First-principles data

YFe2O4 (space group C2/m) | DFT-r2SCAN | unit-cell parameter a: 5.974 angstrom | b-axis length: 3.504 angstrom | unit-cell edge length c: 8.534 angstrom
BaSb₃ (space group No. 12), silicon at the antimony position (3-fold site), 1 out of 24 | DFT-PBEsol | substitution energy E_sub: 0.62 eV
NbRh8 (space group I4/mmm), (001) surface, 5.7 Å film | DFT-HSE06 | workfunction: 4.75 eV
SrPt2In2 (space group P-1), Al substituting for In (4-fold site), 1 in 12 | DFT-r2SCAN | density of states within about 0.4 eV of the Fermi energy: 0.452 states/eV per atom
In₂Zn₃Se₆ (space group No. 146) | DD-r2SCANH | calculated maximum gap around the Fermi energy: 2.094 eV | calculated E_LUMO − E_HOMO: 2.094 eV
Si₃C₂ (space group No. 44) | DFT-PBEsol | calculated energy band gap: 0.00 eV
CoTiGe(101̄0) surface (space group No. 186), 3.4-Å-thick slab | DFT-r2SCAN | density of states within about 0.2 eV of the Fermi energy: 0.898 states/eV per atom | DOS spin polarization near E_F: -35.66 % | largest on-site spin moment: 1.853 Bohr magnetons
PtSnHfSe₆ (space group No. 146), two-dimensional structure, number of layers: 1 | SOGGA (remark: doubtful: it includes the strain energy of another functional's geometry) | formation energy per atom: -0.59 eV per atom
Pb₂U(100) surface (space group No. 65), 9.0-Å-thick slab | DFT-r2SCAN | density of states within about 0.2 eV of the Fermi energy: 1.155 states/eV per atom | DOS spin polarization near E_F: 19.39 % | largest on-site spin moment: 1.798 Bohr magnetons
Rh₆MnTa (space group No. 123) | DFT-PBEsol | cell volume per atom: 13.8 Å^3/atom
4H-SnS2 (space group P63mc), Se substituting for Sn, 5.56% Se | HSE06+D3 | unit-cell parameter a: 3.642 angstrom | average nearest-neighbor distance at the 6-coordinate dopant site: 2.518 angstrom | relative variation of the volume per atom: -0.367 %
Ti2TaRu6Al3 (space group P-3m1), (10-10) surface, 11.1 Å film | DFT-r2SCAN | mean nearest-neighbor separation: 2.547 angstrom | film thickness t from the outermost nuclear positions: 9.811 angstrom | shortest interatomic contact: 2.391 angstrom